Computed values

| Compound | Method | Result |
|---|---|---|
| P4/nmm LaOCl(001) on P42/mnm ZnSb2O6(100) | r²SCAN+rVV10 | ideal work of separation 0.53 J/m^2; shortest interatomic distance across the interface 2.30 Å; interface dipole Δ -0.35 eV |
| TiN(001) on top of BaF$_{2}$(111) | r²SCAN+rVV10 with HSE06 band edges | Schottky barrier to the conduction band 1.64 eV |